{"compound": "Rb2NaFeBr6", "space_group": "Fm-3m", "system": "on the lattice of Cs2NaFeBr6", "method": "HSE06", "remark": "doubtful", "directionally averaged hole effective mass (harmonic mean) [m₀]": 1.329}
{"compound": "Be2Cd3SSe4", "space_group": "I-4m2", "system": "-1.5% biaxial strain in the (001) plane", "method": "OFR2", "directionally averaged hole effective mass (harmonic mean) [m₀]": 0.314}
{"compound": "AsOF", "space_group": "Cc", "system": "at 4 GPa", "method": "rVV10", "remark": "doubtful", "directionally averaged hole effective mass (harmonic mean) [m₀]": 1.405}
{"compound": "carbon dioxide phase III", "method": "rVV10", "directionally averaged hole effective mass (harmonic mean) [m₀]": 2.691}